| compound | space group | case | method | remark | result |
|---|---|---|---|---|---|
| Ti2SSe3 | Pm | -1.5% uniaxial strain along [100] | DFT-LDA | - | electronic density of states near the Fermi level (within about 0.2 eV) 0.294 states/eV per atom |
| SrAgSi | P63/mmc | - | SCAN | - | electronic density of states near the Fermi level (within about 0.2 eV) 0.757 states/eV per atom |
| trigonal TiTaN | P31m | - | HSE06 hybrid DFT | - | electronic density of states near the Fermi level (within about 0.2 eV) 0.241 states/eV per atom |
| tetragonal AuPd$_{2}$ | I4/mmm | - | BLYP | - | electronic density of states near the Fermi level (within about 0.2 eV) 1.512 states/eV per atom; mean Fermi speed 2.514 10⁵ m/s |
| HfPt6Ga | P4/mmm | - | r2SCAN meta-GGA | - | electronic density of states near the Fermi level (within about 0.2 eV) 0.507 states/eV per atom |
| PdAuAgCu | I-4m2 | - | optPBE-vdW | - | electronic density of states near the Fermi level (within about 0.2 eV) 0.299 states/eV per atom; mean Fermi speed 9.137 10⁵ m/s |
| monoclinic ordered Hf$_{0.5}$Zr$_{0.5}$WSi$_{2}$ | Pm | - | r2SCAN meta-GGA | - | electronic density of states near the Fermi level (within about 0.2 eV) 0.232 states/eV per atom |
| CaRhAl4Si2 | P4/mmm | - | DFT-LDA | - | electronic density of states near the Fermi level (within about 0.2 eV) 0.196 states/eV per atom |
| trigonal MoReS$_{3}$Te | P3m1 | at p = 6 GPa | vdW-DF3-opt1 | - | electronic density of states near the Fermi level (within about 0.2 eV) 0.334 states/eV per atom |
| rhombohedral MoHfS$_{4}$ | R3m | - | rVV10 | - | electronic density of states near the Fermi level (within about 0.2 eV) 0.231 states/eV per atom; G$_{H}$ 25.43 GPa; E$_{Hill}$ 65.29 GPa; C$_{11}$ 160.8 GPa; C$_{12}$ 64.28 GPa; C$_{13}$ 11.75 GPa |
| hexagonal HfScO$_{2}$ | P6$_{3}$/mmc | fixed ScHfN$_{2}$ cell | DFT (PBEsol) | - | electronic density of states near the Fermi level (within about 0.2 eV) 0.433 states/eV per atom |
| trigonal MoNbS$_{3}$Se | P3m1 | under uniaxial strain of +1.5% in the [11-20] direction | GFN1-xTB (tight binding) | doubtful: it relaxed to a cell whose proportions differ from the given one's by over 8% | electronic density of states near the Fermi level (within about 0.2 eV) 0.796 states/eV per atom; strain energy 1.452 meV per atom; longitudinal stress in uniaxial tension (+) or compression (−) 1.667 GPa |
| L21 AlRu$_{2}$Nb | - | under uniaxial strain of +1.6% in the [001] direction | DFT (PBEsol) | - | electronic density of states near the Fermi level (within about 0.2 eV) 0.080 states/eV per atom; strain energy 3.746 meV per atom; longitudinal stress in uniaxial tension (+) or compression (−) 5.203 GPa |
| tetragonal CuHf$_{2}$Ge | P4/mmm | - | DFT (PBEsol) | - | electronic density of states near the Fermi level (within about 0.2 eV) 0.701 states/eV per atom; mean Fermi speed 3.483 10⁵ m/s; G$_{H}$ 41.44 GPa; E$_{Hill}$ 113.0 GPa; C$_{11}$ 170.5 GPa; C$_{12}$ 115.1 GPa |
| orthorhombic Sc$_{3}$SbSe$_{2}$ | Immm | at p = 0.5 GPa | HSE06 hybrid DFT | - | electronic density of states near the Fermi level (within about 0.2 eV) 0.422 states/eV per atom |
| trigonal ordered Ba$_{0.5}$Ca$_{0.5}$ZnGe | P-3m1 | - | AM05 | - | electronic density of states near the Fermi level (within about 0.2 eV) 0.190 states/eV per atom |
| trigonal MoTiTa$_{2}$P$_{4}$ | P3m1 | - | HSE06 hybrid DFT | - | electronic density of states near the Fermi level (within about 0.2 eV) 0.221 states/eV per atom |
| hexagonal Al$_{3}$Ir$_{2}$Sc | P6/mmm | - | LDA (VWN) | - | electronic density of states near the Fermi level (within about 0.2 eV) 0.601 states/eV per atom |
| tetragonal SnZn$_{2}$AuCa | I4mm | - | WC | - | electronic density of states near the Fermi level (within about 0.2 eV) 0.421 states/eV per atom |
| orthorhombic AuPtRhMg | Pmmm | - | r2SCAN meta-GGA | - | electronic density of states near the Fermi level (within about 0.2 eV) 0.925 states/eV per atom; mean Fermi speed 3.853 10⁵ m/s |
| ScHfMo4 | F-43m | - | optB88-vdW | - | electronic density of states near the Fermi level (within about 0.2 eV) 0.744 states/eV per atom |
| tetragonal SnHf$_{2}$Mg | P4/mmm | - | WC | - | electronic density of states near the Fermi level (within about 0.2 eV) 0.795 states/eV per atom; mean Fermi speed 4.296 10⁵ m/s |
| cubic ZnCdPdSc | F-43m | fixed ScPdAuZn cell | DFT-LDA | - | electronic density of states near the Fermi level (within about 0.2 eV) 0.565 states/eV per atom; mean Fermi speed 5.498 10⁵ m/s |
| Ni2Se | Cmcm | - | rVV10 | - | electronic density of states near the Fermi level (within about 0.2 eV) 1.212 states/eV per atom |